Task: estimate the MS-PBEl result for the (1 0 0) surface plane of Ca2Pd3Sb2 [C2/m] (t_film = 9.9 Å).
Answer: electron work function 3.5 eV

Q: What does HSE06 give for In substituting for Mg in MgLaY [I4mm] (1 in 9)?
A: The ΔE_sub is -0.9 eV.

Task: estimate the r²SCAN result for MgZrSb [P4/nmm].
Answer: a 4.339 Å, c 7.416 Å, crystallographic density Dx 5.644 g/cm³, mean nearest-neighbour (NN) spacing 2.935 Å and minimum distance between any two atoms 2.881 Å

Task: estimate the HSE06 result for HfS3 [P21/m].
Answer: computed max. energy gap near EF 1.977 eV and computed occupied-unoccupied gap 1.977 eV
When it is measured, the optical gap is 1.95 eV (ZrSe3 type, diffuse reflectance spectroscopy).

Task: estimate the HSE06 result for a neutral Sn vacancy defect (Vac(Sn)) in Pd5AgSn3 [P63/mcm] (36-site supercell, all Δμ = 0 relative to the elemental phases) (remark: doubtful: it includes the strain energy of another functional's geometry).
Answer: formation energy 2.3 eV

Task: estimate the HISS+SOC result for a (110) film of ScAuZnAl (≈9 Å thick, Zn → Hg substitution at the outermost Zn sites).
Answer: electron work function 4.3 eV

Task: estimate the HSE06 result for RbTlLaInO4 [P2/m].
Answer: a 6.112 Å, b 3.556 Å, c 6.773 Å, crystallographic density Dx 7.189 g/cm³, mean nearest-neighbour (NN) spacing 2.438 Å and average distance from Rb to its 6 nearest neighbors 2.862 Å

Task: estimate the BEEF-vdW result for the (0 1 0) surface plane of Zr5C4N [Immm] (t_film = 9.3 Å) (remark: doubtful: it includes the strain energy of another functional's geometry).
Answer: surface energy per unit area 1.7 J/m2

Task: estimate the r²SCAN result for In substituting for Co in Co2ZrSi2 [I4/mmm] (10% In).
Answer: N(E) within ~0.4 eV of EF 0.553 states/eV per atom

Q: What does PBEsol give for Na2SnICl3 [Amm2]?
A: The hole conductivity effective mass (directional harmonic mean) is 0.991 mₑ, the Voigt–Reuss–Hill shear modulus is 8.08 GPa, the Hill-averaged Young's modulus is 20.93 GPa, the ω_max(Γ) of the simulation cell is 190.7 cm-1, the ΔE_mix vs. Cmmm Na2SnI4 and Cmmm Na2SnCl4 is -4.580 meV/atom and the isotropic Poisson ratio (VRH) is 0.295.

Task: estimate the LDA+U result for the (0 0 1) surface plane of Al2V2O7 [C2/c] (t_film = 14.5 Å).
Answer: electron affinity χ 5.1 eV

Q: What does r²SCAN give for a Pt-for-Co substitution (Pt(Co)) (site 5 of 5) in Ru4Rh3Co5 [P3m1] (with 20% platinum)?
A: The N(E) within ~0.4 eV of EF is 1.017 states/eV per atom, the spin polarisation near the Fermi level is -4.41 %, the net spin magnetic moment per cell is 8.228 μB and the largest on-site spin moment is 2.015 μB.